Simulation summary

With LAK, we obtain for Al1 Ga1 Rb2 S1 Se3 (P1, #1) a heat of formation of -1.26 eV/atom.

With r²SCAN+rVV10, we obtain for Mg1 O3 V1 (Cmcm, #63) a maximum site-projected spin moment of 0.788 μ_B.

With MS-B86bl, we obtain for C2 Cs1 O2 Rb1 (Cmcm, #63) a heat of formation of -0.76 eV/atom.

With SevenNet-0 (machine-learned potential), we obtain for the point defect Pt_Ni (site 2 of 6) in Au2 Cu2 In5 Ni6 (P3m1, #156) (1/18 substitution) a substitutional energy of -0.75 eV.

With HSE06, we obtain for a neutral Ag-on-Au antisite (next to 8 Ag and 4 Au) in Au3Ag2 (I4/mmm) (25-atom cell, Ag-rich) (remark: doubtful: it includes the strain energy of another functional's geometry) an E_form of -0.02 eV.

With r²SCAN, we obtain for a (101)-oriented Nb1 Si2 Zr2 surface (P4/mbm, #127) (slab thickness = 11.4 Å) a specific surface energy of 2.49 J/m2.

Calculations on Hf4RhPd (Cmmm) with r²SCAN yield an average DOS within approximately ±0.2 eV of the Fermi level of 0.587 states/eV per atom.

With AM05, we obtain for C1 Nb1 Sn1 V1 (P-3m1, #164) an average DOS within approximately ±0.4 eV of the Fermi level of 0.642 states/eV per atom.

Calculations on Au12 In1 Pd3 (P4/mmm, #123) with WC yield an average DOS within approximately ±0.4 eV of the Fermi level of 0.326 states/eV per atom.

With PBEsol, we obtain for the point defect Sb_Zr in B1 ZrC (1/16 substitution) a substitutional energy of 6.32 eV.

With HSE06, we obtain for a (001)-oriented Au1 Bi1 surface (Fddd, #70) (slab thickness = 11.6 Å) (remark: doubtful: it includes the strain energy of another functional's geometry) a specific surface energy of 0.31 J/m2.

Calculations on a (010)-oriented Ba1 Hf1 Se3 surface (Cmcm, #63) (slab thickness = 10.7 Å) with HLE16 yield a computed lowest direct bandgap of 1.022 eV.

With SG4, we obtain for the neutral point defect V_Ni (site 2 of 2) in Nb1 Ni2 (P63/mmc, #194) (36-atom simulation cell) an average DOS within approximately ±0.4 eV of the Fermi level of 1.379 states/eV per atom.

With HSE06, we obtain for the point defect P_O (site 2 of 3) in Ba1 O3 Sn2 (Pca21, #29) (1/12 substitution) (remark: doubtful: it includes the strain energy of another functional's geometry) a substitutional energy of 4.17 eV.

Calculations on a (11-20)-oriented Au1 Cs1 F6 surface (R-3m, #166) (slab thickness = 12.1 Å) with HSE12 yield a computed lowest direct bandgap of 5.155 eV.

With PBEsol, we obtain for a (100)-oriented ordered Hf0.5Ti0.5C surface (Pmmn, #59) (slab thickness = 9.5 Å) a specific surface energy of 3.83 J/m2.